Computed values

trigonal RhZn15 (P312), Vac_Zn⁰ center (site 1 of 5), 48 atoms/cell; PBEsol; density of states within about 0.4 eV of the Fermi level 0.254 states/eV per atom
tetragonal Sc3CoCu2 (P4/mmm), Ti_Sc center (14-fold site), 1/12 substitution; PBEsol; density of states within about 0.4 eV of the Fermi level 0.819 states/eV per atom; spin polarisation near the Fermi level -0.79 %
hexagonal Nb4B2SnS (P-6m2), Vac_S⁰ center, 32 atoms/cell; BEEF-vdW; density of states within about 0.4 eV of the Fermi level 0.470 states/eV per atom
cubic V6IrAl (Pm-3); HSE06; density of states within about 0.4 eV of the Fermi level 0.637 states/eV per atom
ScRh2NiB (P4/mmm), neutral Ni vacancy, 30-atom cell; SG4; density of states within about 0.4 eV of the Fermi level 0.234 states/eV per atom
monoclinic Ag2SbTe2Se (Cm), Vac_Se⁰ center, 36 atoms/cell; r²SCAN (remark: doubtful: the average over energy may be far from the value at the Fermi level itself, and can even change the other way); density of states within about 0.4 eV of the Fermi level 0.491 states/eV per atom
rhombohedral Sb; HSE06 (remark: doubtful: the k-mesh, or the interpolation on it, may be too coarse); density of states within about 0.4 eV of the Fermi level 0.100 states/eV per atom
rhombohedral Au6CuAgSn6 (R3); vdW-DF3-opt1; density of states within about 0.4 eV of the Fermi level 0.357 states/eV per atom
tetragonal CaMg4Au2 (P42/mnm); v2-sregTM; density of states within about 0.4 eV of the Fermi level 0.418 states/eV per atom
PuReB2 (Pnma), neutral B vacancy, 32-atom cell; PBEsol; density of states within about 0.4 eV of the Fermi level 1.393 states/eV per atom; spin polarisation near the Fermi level -0.65 %; net spin moment of the cell 0.256 μB; largest spin moment on one atom 3.948 μB
TiW6 (R-3m), neutral Ti vacancy, 28-atom cell; r²SCAN; density of states within about 0.4 eV of the Fermi level 0.535 states/eV per atom
cubic NbO (Pm-3m), Ba_Nb center, 1/12 substitution; PBEsol; density of states within about 0.4 eV of the Fermi level 0.372 states/eV per atom
trigonal Ag2Cu5Al5 (P3m1), Ni_Ag center (next to 9 Ag and 3 Cu), 1/8 substitution; r²SCAN; density of states within about 0.4 eV of the Fermi level 0.321 states/eV per atom
beta-CoGa, Ta_Co center, 1/16 substitution; optPBE-vdW; density of states within about 0.4 eV of the Fermi level 0.642 states/eV per atom; spin polarisation near the Fermi level 9.63 %; net spin moment of the cell 5.095 μB; largest spin moment on one atom 0.485 μB
tetragonal CaCuO2 (P4/mmm), Se_O center, 1/16 substitution; PBEsol; density of states within about 0.4 eV of the Fermi level 0.222 states/eV per atom
cubic Cr3Ge (Pm-3n), Pd_Ge center, 12.5% Pd-doped; HSE06; density of states within about 0.4 eV of the Fermi level 0.524 states/eV per atom
hexagonal LaNi2In (P63/mmc); r²SCAN; density of states within about 0.4 eV of the Fermi level 0.690 states/eV per atom
A15 Nb3Al; HSE06; density of states within about 0.4 eV of the Fermi level 1.010 states/eV per atom
triclinic Ag3Zn4Al4 (P-1), H_i⁰ center, 33 atoms/cell; HSE06; density of states within about 0.4 eV of the Fermi level 0.246 states/eV per atom
Ta3NbAu8 (Immm); PBEsol; density of states within about 0.4 eV of the Fermi level 0.347 states/eV per atom; shear modulus (Hill average) 73.75 GPa; Young's modulus (Hill average) 198.6 GPa; highest zone-centre vibration of the computed cell 193.8 cm⁻¹; energy of mixing from NbAu2 and TaAu2 in the P6/mmm structure -1.218 meV/atom; Poisson's ratio (Hill average) 0.346
monoclinic Fe2Co3Pt4 (C2/m), Mn_Fe center, 25% Mn-doped; HISS (remark: doubtful: the cells may be in different spin or electronic states, so their differences needn't come from the stated change); density of states within about 0.4 eV of the Fermi level 0.264 states/eV per atom; spin polarisation near the Fermi level -26.43 %; net spin moment of the cell 29.26 μB
YMn4Si2 (Cmmm), neutral Y interstitial, 28-atom cell; PBEsol; density of states within about 0.4 eV of the Fermi level 0.684 states/eV per atom
MoPt2Si3 (Pmc21); r²SCAN; density of states within about 0.4 eV of the Fermi level 0.207 states/eV per atom
trigonal Ta2NbB6 (P-31m); HSE06; density of states within about 0.4 eV of the Fermi level 0.269 states/eV per atom
monoclinic Y5SiTe5 (C2/m); r²SCAN; density of states within about 0.4 eV of the Fermi level 0.245 states/eV per atom
cubic Ta4GaSe4S4 (F-43m); MS1; density of states within about 0.4 eV of the Fermi level 0.541 states/eV per atom
Ca2MnIr4P3 (P-4m2); PBEsol (remark: not the ground state); density of states within about 0.4 eV of the Fermi level 0.534 states/eV per atom; spin polarisation near the Fermi level -6.59 %; shear modulus (Hill average) 71.96 GPa; Young's modulus (Hill average) 190.7 GPa; elastic constant C11 255.8 GPa; elastic constant C12 149.6 GPa
cubic ScIr2In (Fm-3m), Sn_In center, 1/8 substitution; HSE12s; density of states within about 0.4 eV of the Fermi level 0.357 states/eV per atom
tetragonal NdNi2B2C (I4/mmm); r²SCAN (remark: doubtful: the cells may be in different spin or electronic states, so their differences needn't come from the stated change); density of states within about 0.4 eV of the Fermi level 0.715 states/eV per atom; spin polarisation near the Fermi level 48.41 %
monoclinic Ga4PSb3 (Cm); r²SCAN; density of states within about 0.4 eV of the Fermi level 0.043 states/eV per atom
orthorhombic TaIr (Pmma), Nb_Ta center (site 2 of 2), 4.17% Nb-doped; PBEsol; density of states within about 0.4 eV of the Fermi level 0.755 states/eV per atom
orthorhombic Al3InCu2 (Fmm2); r²SCAN; density of states within about 0.4 eV of the Fermi level 0.326 states/eV per atom; energy of mixing from Al2Cu and In2Cu in the I4/mcm structure 67.00 meV/atom